Simulation summary

HSE06 hybrid DFT run on CdHgSTe (Pmm2), under biaxial strain of -0.8% in the (001) plane finished: calculated band gap = 0.28 eV
HISS run on Ca3Pd2 (Immm) (remark: doubtful: it relaxed to a cell whose proportions differ from the given one's by over 8%) finished: calculated band gap = 0.00 eV
r²SCAN+rVV10 run on RhZr (Cmcm) finished: calculated band gap = 0.00 eV; vs observed: RhZr (phase not stated): band gap = 0 eV (a metal, no gap)
HSE06 hybrid DFT run on BrLu3O4 (P4/mmm) finished: calculated band gap = 2.42 eV
HSEsol run on BiF5N2 (Immm), +2.4% shear, axes [010] and [100] finished: calculated band gap = 4.37 eV
HSE06 hybrid DFT run on CdTe7Zn6 (R3m) finished: calculated band gap = 2.02 eV
DSH run on Al2S2IBr (Cm), +2.4% shear strain between [010] and [100] finished: calculated band gap = 4.04 eV
HSE12s+SOC run on ScPdAuSn (F-43m), on the lattice of ScPdCuSn finished: calculated band gap = 0.00 eV
HSE06 hybrid DFT run on β-silicon carbide, under biaxial strain of +0.5% in the (110) plane finished: calculated band gap = 2.19 eV; vs observed: unstrained SiC (3C, F-43m): band gap = 2.2 eV (298 K)
GGA-PBEsol run on Au2LuO6Sc (P2/m), with the lattice vectors of ScGaAu2O6 finished: calculated band gap = 0.51 eV
GGA-PBEsol run on SrSc2O4 (Ama2) finished: calculated band gap = 3.57 eV
HSE06+D3(BJ) run on ordered Ta0.5Nb1.5Se (P4mm), (001) in-plane biaxial strain of +3%, no out-of-plane cell relaxation finished: calculated band gap = 0.00 eV